Within MACE-MPA-0 (machine-learned potential), Ir4Ni [R-3m] is found to have an enthalpy of formation of 0.02 eV per atom. The (10-10) facet of hexagonal Y3NiGa3Sn2 [No. 189] (6.2 Å thick film) was studied in HSE06, where its theoretical E_gap equals 0.00 eV.